First-principles data

1. tetragonal strontium calcium zirconium oxide SrCaZr₂O₆ (space group P4/mmm): GGA-PBEsol (remark: doubtful) hole effective mass mh* harmonically averaged over directions 1.243 m₀
2. tetragonal Al₂SSe₂ (space group I4₁md), -3.6% uniaxial deformation along [110]: rSCAN hole effective mass mh* harmonically averaged over directions 0.659 m₀
3. Pb2Cd6S7Se (space group P3m1): TASK hole effective mass mh* harmonically averaged over directions 0.525 m₀
4. orthorhombic ordered Hf₀.₂₅Ti₀.₇₅O₂ (space group Immm), +0.8% uniaxial deformation along [100]: GGA-PBEsol hole effective mass mh* harmonically averaged over directions 2.249 m₀, total energy per atom referenced to zero strain 0.823 meV per atom, longitudinal stress in uniaxial tension (+) or compression (−) 3.024 GPa